Computed values

## calcium-ferrite-type CaGa2O4 (space group Pnma)
r²SCAN results
electron–phonon contribution to dE_g/dT near 300 K (r2SCAN phonons, no thermal expansion): -0.594 meV/K

## chalcopyrite AgAlS2
r²SCAN results
electron–phonon contribution to dE_g/dT near 300 K (r2SCAN phonons, no thermal expansion): -0.460 meV/K

## Al3AsP2 (space group Cmc21)
r²SCAN results
electron–phonon contribution to dE_g/dT near 300 K (r2SCAN phonons, no thermal expansion): -0.353 meV/K

## C3GaNSi3 (space group R3m)
r²SCAN results
electron–phonon contribution to dE_g/dT near 300 K (r2SCAN phonons, no thermal expansion): -0.229 meV/K